Simulation summary

Q: What does CHGNet 0.3.0 (machine-learned potential) give for Co2FeSb in I4/mmm (ε_biax = -0.5% in the (001) plane)?
A: The average volume per atom is 13.3 Å3/atom.

Q: What does EAM (force field) give for AgCuW10 in Immm?
A: The average volume per atom is 16.0 Å3/atom.

Q: What does r²SCAN+SOC give for chalcopyrite AgTlSe2 in I-42d?
A: The E_form is -0.25 eV/atom.

Task: estimate the PBEsol on HSE06 bands + SOC result for AlInO3 in R3m (ε_biax = -3.6% in the (11-20) plane).
Answer: mean mobility of electrons over crystal directions at 300 K 299.2 cm2/V·s, mean electron mobility in the plane of strain at 300 K 284.2 cm2/V·s and μn (300 K, normal to strain plane) 329.3 cm2/V·s

Q: What does HLE17 give for ZrSnCl6 in R-3?
A: The calculated band gap is 2.65 eV.

Task: estimate the OFR2 result for LaNiSi in I41md.
Answer: E_form -0.75 eV/atom

Q: What does HLE17 give for PtSrO3 in Imma (ε_biax = +2% in the (100) plane)?
A: The calculated band gap is 0.32 eV.

Task: estimate the r²SCAN+D3(BJ) result for PtTi2S3Se3 in P3m1.
Answer: average volume per atom 20.6 Å3/atom

Q: What does SCAN give for Pb2Mg2SSe3 in P3m1?
A: The electron effective mass is 0.44 m₀.

Task: estimate the r2SCAN meta-GGA result for zinc-blende SiGe in F-43m (shear strain of +1.5% between the [001] and [110] directions).
Answer: strain energy Es 1.165 meV/atom and σ_shear 1.166 GPa

Q: What does HSE06 hybrid DFT give for SnWV6 in Pm-3?
A: The lowest zone-center optical phonon frequency (negative if imaginary) is 84.92 cm-1.

Q: What does PET-MAD-S 1.6 (machine-learned potential) give for InGaAlBAs2N2 in P1?
A: The arithmetic mean of the Voigt and Reuss shear moduli is 42.58 GPa, the isotropic Young's modulus in the Voigt–Reuss–Hill (VRH) scheme is 107.0 GPa, the frequency of the highest optical mode at Γ in the computed cell is 1199 cm-1, the ν_VRH is 0.257, the speed of sound (longitudinal, polycrystalline) is 4.933 km/s and the polycrystalline shear wave velocity is 2.822 km/s.